First-principles data

## one adsorbed Sn atom on an Pt(100) substrate
transition-state theory on r2SCAN+rVV10 results
remark: this method missed its lab check on barriers; the prefactor is assumed, and may be tenfold off
rate per path of the adatom exchange mechanism with a surface-layer atom at 25 °C: 1.7 s⁻¹
rate per path of the adatom exchange mechanism with a surface-layer atom at 100 °C: 470 s⁻¹
rate per path of the adatom exchange mechanism with a surface-layer atom at 250 °C: 300000 s⁻¹
rate per path of the adatom exchange mechanism with a surface-layer atom at 400 °C: 1.1e+07 s⁻¹

## one adsorbed Ag atom on an Al(100) substrate
transition-state theory on PBEsol with r2SCAN+rVV10's prefactor results
remark: the same calculation in r2SCAN+rVV10 missed its lab check on barriers; the prefactor is assumed, and may be tenfold off
rate per path of the adatom exchange mechanism with a surface-layer atom at 25 °C: 520000 s⁻¹
rate per path of the adatom exchange mechanism with a surface-layer atom at 100 °C: 1.2e+07 s⁻¹
rate per path of the adatom exchange mechanism with a surface-layer atom at 250 °C: 4.2e+08 s⁻¹
rate per path of the adatom exchange mechanism with a surface-layer atom at 400 °C: 3e+09 s⁻¹

## one adsorbed Co atom on an Au(100) substrate
transition-state theory on PBEsol with r2SCAN+rVV10's prefactor results
remark: the same calculation in r2SCAN+rVV10 missed its lab check on barriers; the prefactor is assumed, and may be tenfold off
rate per path of the adatom exchange mechanism with a surface-layer atom at 25 °C: 7.7e+07 s⁻¹
rate per path of the adatom exchange mechanism with a surface-layer atom at 100 °C: 7e+08 s⁻¹
rate per path of the adatom exchange mechanism with a surface-layer atom at 250 °C: 8.8e+09 s⁻¹
rate per path of the adatom exchange mechanism with a surface-layer atom at 400 °C: 3.6e+10 s⁻¹

## single tungsten adatom on Ta(110) whose surface layer is a quarter Cu
transition-state theory on PBEsol with r2SCAN+rVV10's prefactor results
remark: not checked against measurements; the added element's arrangement is assumed; the prefactor is assumed, and may be tenfold off
rate per path of the adatom exchange mechanism with a surface-layer atom at 25 °C: 140000 s⁻¹
rate per path of the adatom exchange mechanism with a surface-layer atom at 100 °C: 4.2e+06 s⁻¹
rate per path of the adatom exchange mechanism with a surface-layer atom at 250 °C: 2.1e+08 s⁻¹
rate per path of the adatom exchange mechanism with a surface-layer atom at 400 °C: 1.8e+09 s⁻¹

## single ruthenium adatom on Cu(111) whose surface layer is a quarter Ti
transition-state theory on RPBE with r2SCAN+rVV10's prefactor results
remark: not checked against measurements; the added element's arrangement is assumed; the prefactor is assumed, and may be tenfold off
rate per path of the adatom exchange mechanism with a surface-layer atom at 25 °C: 11000 s⁻¹
rate per path of the adatom exchange mechanism with a surface-layer atom at 100 °C: 600000 s⁻¹
rate per path of the adatom exchange mechanism with a surface-layer atom at 250 °C: 5.7e+07 s⁻¹
rate per path of the adatom exchange mechanism with a surface-layer atom at 400 °C: 7.2e+08 s⁻¹

## one adsorbed Al atom on an Mo(211) substrate
transition-state theory on RPBE with r2SCAN+rVV10's prefactor results
remark: the same calculation in r2SCAN+rVV10 missed its lab check on barriers; the prefactor is assumed, and may be tenfold off
rate per path of the adatom exchange mechanism with a surface-layer atom at 25 °C: 6.7e-14 s⁻¹
rate per path of the adatom exchange mechanism with a surface-layer atom at 100 °C: 1e-08 s⁻¹
rate per path of the adatom exchange mechanism with a surface-layer atom at 250 °C: 0.0085 s⁻¹
rate per path of the adatom exchange mechanism with a surface-layer atom at 400 °C: 16 s⁻¹